| Crystal | Case | Functional | Remark | Result |
|---|---|---|---|---|
| breaking of the Ge-O bond in a cluster model of SiGe, GeH$_2$(SiH$_3$)-OH, on reaction with HF in the aqueous phase | extra explicit waters: 3, etchant: 1 M, mechanism: associative | ωB97M-V/SMD//B3LYP-D4 | this method missed its lab check | largest free energy barrier at 25 °C measured from the reactants or any preceding minimum 63.8 kJ/mol; lg(k/s⁻¹) per bond from Eyring theory at 25 °C and c(etchant) = 1 mol/L 1.6; log_10 of the second-order transition-state theory rate constant per bond in M⁻¹ s⁻¹ (25 °C, dilute limit) 1.6 |
| Pca2₁ Hf$_{0.25}$Zr$_{0.75}$O$_2$ with 3.12% Ce on the cation sites | fully relaxed, single Zr$_{24}$Hf$_7$CeO$_{64}$ SQS | DFT-LDA | - | tr(ε^S)/3 (static, relative) 24.4; long-axis (a) static dielectric constant, strain-clamped 21.2; κ along b (static, fixed strain) 26.5; polar-axis (c) static dielectric constant, strain-clamped 25.4 |
| gaseous B(OiPr)3 | name: triisopropoxyborane | binary-encounter-Bethe (BEB) theory on Hartree-Fock orbitals with an ωB97M-V threshold | not checked against measurements | total electron-impact ionization cross section at 70 eV 28.9 Å²; total electron-impact ionization cross section at 100 eV 28.8 Å²; total electron-impact ionization cross section at 200 eV 23.5 Å²; total electron-impact ionization cross section at 500 eV 14.0 Å²; total electron-impact ionization cross section at 1000 eV 8.56 Å² |
| low-density amorphous InGaZnO$_4$ (4.75 g/cm³) | O atom (neighbours Zn at 1.98 Å (which has 4 O), Zn at 1.98 Å (4 O), In at 2.05 Å (4 O); 2.66 Å from the defect) at interstitial H (charge -1; as H on metal; nearest metals Ga at 1.6 Å, In at 2.3 Å, Zn at 2.7 Å, Ga at 3.0 Å and Ga at 3.0 Å) | r²SCAN ΔSCF | not checked against measurements; a learned potential made the glass; usually not the lowest form at this charge; includes a lasting rearrangement of the glass; without the cell's charged background, about 0.2 eV higher per unit of positive charge | O 1s chemical shift in binding energy, referenced to the average of all O sites in the defect-free film -0.90 eV |
| hydroxylated monoclinic-phase HfO$_2$($\bar{1}$11) with a terminal OH density of 2.3 nm⁻², a bridging OH density of 2.3 nm⁻² and 2.3 H$_2$O per nm² | etch step *Hf + *OH + HF(g) + HF(g) → *Hf-F + HF(g) + H2O(g) (HF turning OH into H2O, with a second HF as the proton's relay), 1.31 nm² slab cell | transition-state theory on r²SCAN+rVV10 | not checked against measurements; a barrierless path may exist; a higher saddle may lie on the way; a lower path may exist; the products lie above the transition state; the saddle covers only a later part of the step | log10 of the rate constant for crossing the barrier from the initial state, in s⁻¹, at 25 °C 11.8 |
| α-cristobalite SiO2(101) with 4.9 single silanols per nm² | band of the O-H stretch of weakly hydrogen-bonded OH bonded to Si (the higher in wavenumber of 2 such; 4 modes per cell) at the reacting site after the step O-H* + MoOCl4 → O-MoOCl3* + HCl, 1.6 nm² cell | DFT (PBEsol) | not checked against measurements; the product may have lower forms; rough, from few k-points | IR intensity per cell summed over both in-plane directions 1200 km/mol |
| substitutional Ti on the Ni site at the Σ5(310)[001] symmetric tilt grain boundary of CsCl-type NiAl | number of solute atoms per unit GB area = 1.29 nm⁻² | RPBE | not checked against measurements | segregation energy at the most favorable site relative to the corresponding bulk NiAl site, negative if segregating -1.42 eV |
| bare TiN(100) surface | reaction WF6 → WF5* + F* at a full inhibitor layer of butanethiol (bound by BuSH → C4H9S* + ½ H2; 5.6 per nm²), in-plane cell area 1.78 nm² | r²SCAN+rVV10 | an unconfirmed saddle; other bonds change too; the inhibitors move aside, over an unknown barrier; the reference layer relaxed to a lower form | Bader partial charge on the reacting Ti atom in the transition-state structure 1.99 e; Bader partial charge on the reacting N atom in the transition-state structure -1.75 e; Bader partial charge on the reacting W atom in the transition-state structure 2.83 e; Bader partial charge on the reacting F atom in the transition-state structure -0.70 e |
| the gas-phase dissociative electron attachment e⁻ + RhMe3 → RhMe2 + CH3⁻ | - | ωB97M-V//ωB97X-D3(BJ) | not checked against measurements | thermodynamic threshold energy at 0 K 2.33 eV |
| reaction Mo((CH3)3CN)2(N(CH3)2)2* + H* → Mo((CH3)3CN)2(N(CH3)2)* + HN(CH3)2* on Mo(110) precovered with 4.6 H per nm² | slab cell with a surface area of 1.75 nm² | harmonic transition-state theory on r²SCAN+rVV10//rev-vdW-DF2 | the same calculation in rev-vdW-DF2 missed its lab check on clean surfaces' barriers; the barrier may be too low, as DFT didn't follow the whole path; DFT didn't follow the whole path; may be too fast, as any rise to the separated fragments isn't counted | log10 k$_{fwd}$ (s⁻¹ per site, unit coverages) at 200 °C -4.5; log10 k$_{fwd}$ (s⁻¹ per site, unit coverages) at 300 °C -1.3; log10 k$_{fwd}$ (s⁻¹ per site, unit coverages) at 400 °C 0.9 |
| gas-phase dissociation iPr → CMe2 + H | parent molecule: isopropyl radical | r²SCAN-D4//ωB97X-D3(BJ) | not checked against measurements; a ground state's spin is unsure | D_0 4.61 eV |
| amorphous SiO_x (x = 1.5) in a supercell of composition Si$_{44}$O$_{66}$ | one H2 molecule, TS geometry at one supercell's bottleneck, ringed by 7 Si and 7 O atoms and centred 2.29 Å from the nearest atom of the empty host, with a closest H–O contact of 2.36 Å | r²SCAN+rVV10 | the glass is a bond-switching model | highest harmonic frequency of the guest (host atoms fixed) 4480 cm^-1; harmonic wavenumber ν̃ of the 2nd highest guest mode in a rigid glass matrix 670 cm^-1; 3rd highest harmonic frequency of the guest (host atoms fixed) 420 cm^-1; rigid-host harmonic frequency ω of guest mode 4 (in descending order of frequency) 270 cm^-1; rigid-host harmonic frequency ω of guest mode 5 (in descending order of frequency) 200 cm^-1 |
| amorphous Si3N4 with 4.3 NH2 and 4.3 NH per nm² | reaction Ru(PhEt)(Et-chd) → Ru(PhEt)* + Et-chd (Ru(PhEt)(Et-chd) = (1-ethyl-1,4-cyclohexadiene)(ethylbenzene)ruthenium), 1.16 nm² cell, gas at 10 Pa | transition-state theory on HSE06-D3(BJ)//r²SCAN+rVV10 | not checked against measurements; its edge-sharing tetrahedra may be unusually reactive; one patch of a glass that a learned potential made; the slab has a lower form | E$_A$ (Arrhenius) for volatile product desorption at 250 °C 0.51 eV; log10 of the first-order rate constant for desorption of the gaseous product in s⁻¹ at 250 °C 11.4 |
| adsorbate-free Ru (0001) facet | S atom (bonded to H and C, and to 2 Ru of the surface) of intact adsorbed BuSH, surface concentration Γ = 0.99 nm⁻² | r²SCAN ΔSCF on r²SCAN+rVV10 geometries | its lab check passed, but had no case like this; at best metastable, as a reacted form is lower | S 2p3/2 core-electron binding energy (CEBE) from E$_F$ on a scale anchored to one measured line 164.01 eV |
| Y-doped wurtzite Al$_{0.67}$Sc$_{0.33}$N with Y on 8.33% of cation sites | film orientation (0001), biaxial strain +3%, one Al$_{28}$Sc$_{16}$Y$_4$N$_{48}$ SQS, switching path: uniform, via layered hexagonal | DFT-LDA | the same calculation in r2SCAN+rVV10 missed its lab check; real films switch at far lower fields | theoretical intrinsic coercivity from the steepest slope of the polarization-reversal path, forward 6.2 MV/cm; ideal coercive field from the steepest point of the switching energy profile, backward 5.9 MV/cm |
| splitting of chemisorbed SiCl$_3$F into adsorbed SiCl$_3$ and a fluorine adatom on Si-terminated C54-type TiSi$_2$(111) | - | r²SCAN+rVV10//rev-vdW-DF2 | the same calculation in rev-vdW-DF2 missed its lab check; DFT didn't follow the whole path | activation barrier relative to the adsorbed reactant 0.84 eV; transition-state energy relative to the gas-phase reactant 0.46 eV |